DFT results

With r²SCAN+rVV10, we obtain for trigonal CrPCl (P3m1, trigonal) a calculated energy band gap of 0.6 eV.
With PET-MAD-S 1.6 (machine-learned potential), we obtain for trigonal ordered HgS0.5Se0.5 (P3m1, trigonal) (-2.4% equibiaxial strain in (0001)) a lowest zone-centre optic mode frequency (negative when imaginary) of 19.73 1/cm.
Calculations on Li5CrF8 (R-3m) with PBE+U yield a formation energy per atom of -3.2 eV/atom.
Calculations on monoclinic InMgSe2I (P2/m, monoclinic) with DFT-PBEsol yield a formation energy per atom of -0.7 eV/atom.
Calculations on trigonal Al3PAs2 (P3m1, trigonal) with WC yield a calculated lowest direct bandgap of 2.080 eV.
Calculations on tetragonal IrRu (P4/mmm, tetragonal) (+1.5% equibiaxial strain in (001)) with MACE-MPA-0 (machine-learned potential) yield a strain-induced change in total energy of 13.11 meV per atom and a direction-averaged in-plane stress σip (positive for tension) of 9.527 GPa.
With DFT-PBEsol, we obtain for rhombohedral PbZnRh2Li4 (R3m, rhombohedral) a cell volume per atom of 14 A^3/atom.
With DFT-PBE, we obtain for tetragonal ScYN2 (P4/mmm, tetragonal) (remark: doubtful: the gap is so narrow that the bands may be crossed or inverted) a calculated lowest direct bandgap of 0.070 eV.
Calculations on a sheet of ZrVSe2Te2 with DFT-r2SCAN (remark: doubtful) yield a WF of 5.2 eV.
With DFT-PBEsol, we obtain for tetragonal NiCo3Si8 (I4/mmm, tetragonal) (-2% equibiaxial strain in (001)) an average DOS within approximately ±0.4 eV of the Fermi level of 0.264 states/eV per atom.
With DFT-PBE, we obtain for monoclinic ordered Ge0.5Si0.5O2 (P21/c, monoclinic) (+1.2% equibiaxial strain in (010)) a cell volume per atom of 9 A^3/atom.
With DFT (LDA), we obtain for MgSn3O4 (P4mm) (at 1 GPa) a calculated energy band gap of 1.0 eV.